Task: estimate the PBEsol result for 15R-carborundum (biaxial ε∥ = -1%, (0001) plane) (remark: without LO-TO splitting).
Answer: highest-frequency Γ mode without LO–TO splitting 934 cm-1
In experiments on unstrained SiC (15R, R3m), the highest zone-centre phonon is 965 cm⁻¹ (Raman).

Task: estimate the LDA result for rock-salt BaS (Fm-3m).
Answer: theoretical minimum direct energy gap 1.978 eV
Measurements on BaS (Fm-3m) find a smallest direct gap of 3.94 eV (NaCl type, single crystal, 2 K, direct gap at X point).